| crystal | space group | method | remark | ΔE_mix vs. Fm3̄m PbS and Fm3̄m PbSe [meV atom⁻¹] |
|---|---|---|---|---|
| cubic Pb₄Se₃S | Pm3̄m | HSE06 | doubtful: it includes the strain energy of another functional's geometry | 8.450 |